First-principles data

Within PBEsol, Si: the Si(001) surface with 1 N, 2 O and 2 H added, structure 76a547 is found to have an E_rel (start = 0) of -0.61 eV.

BN: monolayer hexagonal BN with 1 C, 1 O and 1 H added, and 1 B and 2 N removed, structure aa0769 was studied in PBEsol, where its E_rel (start = 0) equals -2.27 eV.